DFT results

Na2MgSn [P63/mmc], (0001) surface
functional: r2SCAN
specific surface energy: 0.25 J/m^2

(1 0 -1) Hf2 Ir2 Rh5 Sb7 Ta4 surface [No. 1]
functional: r2SCAN
remark: may be polar
specific surface energy: 1.77 J/m^2

(1 1 5) Al13 Ti4 Zr3 surface [No. 123]
functional: r2SCAN
specific surface energy: 1.39 J/m^2

(1 1 1) Ac1 C2 Ni1 surface [No. 26], no spin
functional: r2SCAN
specific surface energy: 1.00 J/m^2

(0 1 0) As1 S1 surface [No. 60]
functional: r²SCAN+rVV10
specific surface energy: 0.23 J/m^2

La2Si2O7 [C2/m], (100) surface
functional: r2SCAN
specific surface energy: 0.90 J/m^2

(0 0 1) Cr1 Sn1 W1 surface [No. 129]
functional: r2SCAN
specific surface energy: 0.18 J/m^2

Pt2Ga3 [P-3m1], (02-21) surface
functional: r2SCAN
specific surface energy: 1.00 J/m^2